Calculated properties

O vacancy decorated with 2 F atoms near the amorphous ZrO2/amorphous Al2O3 interface, d_int = 0.1 Å (in a-Al2O3, from interface #1) by HSE06 (remark: one site in one model; a nearby site is lower; a lower state of another sort isn't counted; its depth differs with its charge; not checked against measurements) -> binding energy against dissociation into 2 free F atoms (positive = bound), with charge 0 conserved 12.21 eV
an O vacancy with added 2 F near the interface of SiO2 on the polar faces of 4H-SiC (model 3), 0.8 Å into the amorphous SiO2 from interface 1, the Si face, (0001), of 4H-SiC against SiO2 by r2SCAN (remark: one site in one model; not checked against measurements) -> binding energy against dissociation into 2 free F atoms (positive = bound), with charge 0 conserved 10.37 eV, binding energy (positive if bound) relative to 2 free F atoms (Fermi level at the VBM of 4H-SiC) 10.37 eV, binding energy (positive if bound) relative to 2 free F atoms (Fermi level at mid-gap of 4H-SiC) 10.37 eV, binding energy (positive if bound) relative to 2 free F atoms (Fermi level at the CBM of 4H-SiC) 10.37 eV
missing nitrogen atom with 2 added fluorine atoms near the interface of SiO2 with the polar faces of GaN, 1.3 Å inside GaN from interface 1, SiO2/GaN on the (0001) Ga face by HSE06 (remark: one site in one model; the defect moves or rebonds away from this site; not checked against measurements) -> binding energy against dissociation into 2 free F atoms (positive = bound), with charge +1 conserved 8.89 eV
an O vacancy with added 2 F near the interface of orthorhombic Hf0.5Zr0.5O2(100) on amorphous SiO2, 0.7 Å into the orthorhombic Hf0.5Zr0.5O2 from interface 1 by r2SCAN (remark: one site in one model; a lower state of another sort isn't counted; not checked against measurements) -> binding energy (positive if bound) relative to 2 free F atoms (Fermi level at the VBM of orthorhombic Hf0.5Zr0.5O2) 4.33 eV, binding energy (positive if bound) relative to 2 free F atoms (Fermi level at mid-gap of orthorhombic Hf0.5Zr0.5O2) 8.78 eV
an O vacancy with added 2 F near the interface of SiO2 on Si0.75Ge0.25(001) strained to Si, 5.6 Å into the amorphous SiO2 from interface 1 by HISS (remark: one site in one model; its depth differs with its charge; not checked against measurements) -> binding energy against dissociation into 2 free F atoms (positive = bound), with charge 0 conserved 11.60 eV, energy to remove 2 F atoms to the free-atom limit, Fermi level at the top of the Si0.75Ge0.25 valence band 11.60 eV, dissociation energy into 2 free F atoms, Fermi level at midgap of Si0.75Ge0.25 11.60 eV, energy gained on binding 2 isolated fluorine atoms, Fermi level at the CBM of Si0.75Ge0.25 11.60 eV
complex of one oxygen vacancy and 2 fluorine atoms near the interface of HfSiO4 on Si(001), d = 0.4 Å from interface 1 (upper Si(001)/a-HfSiO4 interface) into amorphous HfSiO4 by HISS (remark: one site in one model; a lower structure may be missing; not checked against measurements) -> energy gained on binding 2 isolated fluorine atoms, Fermi level at the VBM of Si 10.16 eV
N vacancy with added 2 F near the interface of pseudomorphic Al0.25Ga0.75N on GaN(0001), 1.6 Å inside GaN from interface 1, Al0.25Ga0.75N/GaN on the (0001) Ga face by HISS (remark: one site in one model; not checked against measurements) -> binding energy against dissociation into 2 free F atoms (positive = bound), with charge +1 conserved 8.68 eV, energy to remove 2 F atoms to the free-atom limit, Fermi level at the top of the GaN valence band 6.90 eV, dissociation energy into 2 free F atoms, Fermi level at midgap of GaN 8.68 eV, energy gained on binding 2 isolated fluorine atoms, Fermi level at the CBM of GaN 7.82 eV
O vacancy with added 2 F near the interface of SiO2 on Si(001) (model 2), d_int = 1.4 Å (in a-SiO2, from interface #1) by HISS (remark: one site in one model; not checked against measurements) -> binding energy against dissociation into 2 free F atoms (positive = bound), with charge 0 conserved 10.35 eV, energy gained on binding 2 isolated fluorine atoms, Fermi level at the VBM of Si 10.35 eV, energy to remove 2 F atoms to the free-atom limit, Fermi level at the Si midgap 10.35 eV, E_bind (positive = bound) referenced to 2 F atoms in vacuum, EF = EC of Si 10.35 eV
complex of one oxygen vacancy and 2 fluorine atoms near the interface of Si4O5N2 on Si(001), 0.6 angstroms inside the silicon from interface 2 by HSE06 (remark: one site in one model; a nearby site is lower; a lower state of another sort isn't counted; not checked against measurements) -> binding energy against dissociation into 2 free F atoms (positive = bound), with charge 0 conserved 8.88 eV, energy gained on binding 2 isolated fluorine atoms, Fermi level at the VBM of Si 8.88 eV, energy to remove 2 F atoms to the free-atom limit, Fermi level at the Si midgap 8.88 eV, E_bind (positive = bound) referenced to 2 F atoms in vacuum, EF = EC of Si 8.88 eV
O vacancy with 2 F atoms added near the interface between Al2O3 and Al0.25Ga0.75N(0001), 0.8 Å inside the a-Al2O3 layer, measured from interface 1 with the Ga-face (0001) of Al0.25Ga0.75N by HSE06 (remark: one site in one model; not checked against measurements) -> binding energy against dissociation into 2 free F atoms (positive = bound), with charge 0 conserved 9.97 eV, energy gained on binding 2 isolated fluorine atoms, Fermi level at the CBM of Al0.25Ga0.75N 9.97 eV
O vacancy decorated with 2 F atoms near the amorphous ZrO2/amorphous SiO2 interface, d_int = 1.2 Å (in a-ZrO2, from interface #1) by r2SCAN (remark: one site in one model; not checked against measurements) -> binding energy against dissociation into 2 free F atoms (positive = bound), with charge 0 conserved 12.40 eV, binding energy of 2 F relative to free atoms (positive = bound), with the Fermi level at the conduction band minimum of amorphous ZrO2 12.40 eV